r2SCAN gives the (110) surface of cubic boron arsenide [F-43m] (8.5 Å film) an ionisation energy of 5.40 eV.
PBEsol predicts that Al2In2Sb3As [Cmm2] has an avg. distance from Al to its 4 NNs of 2.635 Å.
HSE06@PBE predicts that the (11-20) surface of PbSnSeTe [R3m] (4.4 Å film) has a calculated energy band gap of 1.51 eV.
HSE06@PBE gives the (001) surface of tetragonal strontium molybdate (9.1 Å film) an ionisation energy of 8.41 eV.
r2SCAN predicts that the (0001) surface of Hg3 Li1 [P6<sub>3</sub>/mmc] (7.2 Å film) has a workfunction of 3.82 eV.
PBEsol predicts that the (110) surface of Al2 Co1 Cu1 [P4/mmm] (4.0 Å film) has a density of electronic states g(E) within roughly 0.2 eV on either side of the Fermi level of 0.760 states/eV per atom, a near-E<sub>F</sub> spin polarization of -30.63 % and a largest on-site spin moment of 0.604 μ_B.
HSE06@PBE predicts that the (001) surface of thenardite (sodium sulphate) (6.2 Å film) has an ionisation energy of 8.38 eV.
PBE gives ZnBi [Pbca] a calculated energy band gap of 0.00 eV.
LDA gives C1 Ge1 Si2 [Cm] a unit-cell parameter a of 11.54 Å, a unit-cell parameter b of 3.392 Å and a unit-cell edge length c of 9.907 Å.
PBEsol gives the (010) surface of Cd2 Mg1 Te3 [Imm2] (20.6 Å film) a surface energy of 0.27 J/m2.
r2SCAN gives Bi1 K2 Rb1 [Fm-3m] an atomic volume of 41.0 Å^3/atom.
PBE gives the (010) surface of Hf1 Si1 Ta1 [Amm2] (3.5 Å film) a density of electronic states g(E) within roughly 0.2 eV on either side of the Fermi level of 0.979 states/eV per atom.
r²SCAN+D3(BJ) predicts that an atomically thin sheet of bismuth(III) telluride [R-3m] (3 layers) has an average electron effective mass of 0.10 mₑ.
PBEsol predicts that Te<sub>Sb</sub> in magnesium silver antimonide [I-4m2] (under +1.2% of biaxial strain in the (001) plane, 1 in 8) has a substitution energy E<sub>sub</sub> of 0.13 eV.
PBEsol gives the (11-20) surface of Pb1 S1 Se1 Sn1 [P3m1] (8.2 Å film) a conduction band minimum below the vacuum level of 3.87 eV.
r²SCAN+rVV10 gives an atomically thin sheet of Se4 Ta1 W1 [Cm] (2 layers) a density of electronic states g(E) within roughly 0.2 eV on either side of the Fermi level of 0.510 states/eV per atom.